First-principles data

Ta2O5 (No. 59)
functional: Boltzmann equation in the hybrid HSE06
off-diagonal share of the lattice thermal conductivity at room temperature in an HSE06 BTE calculation: 3.81 %
lattice thermal conductivity anisotropy ratio κ_max/κ_min at room temperature (BTE, HSE06): 3.23
lattice thermal conductivity along the least conductive direction at room temperature (BTE, HSE06): 5.89 W/m·K
avg. phonon linewidth/frequency (300 K, BTE, HSE06): 2.32 %
orientation-averaged phonon thermal conductivity at room temperature calculated with the HSE06 hybrid functional: 12.2 W/m·K
measured: Ta2O5 (phase not stated): thermal conductivity = 0.2 W/(m K) (thin film coating, photothermal displacement)

Cu7Ge3 (No. 12)
functional: r2SCAN with the coupling to phonons
r2SCAN Sommerfeld coefficient: 9.65 mJ/(mol K²)

CuBe2GaSe4 (No. 121)
functional: r2SCAN meta-GGA
mass per unit volume: 4.99 g/cc
energy relative to competing phases: 26 meV/atom
crystal binding energy relative to isolated atoms: 3.79 eV/atom

Ruddlesden-Popper SrSm2Al2O7
functional: HSE06 hybrid DFT
remark: 4f levels left out
computed minimum direct band gap: 5.41 eV
computed E_g (with SOC): 5.05 eV

LaCu3Cr4O12 (No. 204), temperature: 300, mass of: La, mass: 300.0
functional: Boltzmann equation in r2SCAN+U, with La's mass set to 300
r2SCAN+U BTE mode-averaged phonon linewidth normalized by frequency at room temperature with mass substitution on one element: 0.60 %
four-phonon scattering fraction for heat-carrying phonons at room temperature (BTE, r2SCAN+U, one element's mass changed): 2.1 %

Sr3Ga2O6 (No. 139)
functional: r2SCANh
formation energy: -2.66 eV/atom

CuMg2V2O8 (No. 2)
functional: r2SCAN+U
average volume per atom: 12.2 Å³ per atom

Y5InTe4 (No. 87)
functional: r2SCAN+rVV10
compression modulus: 63 GPa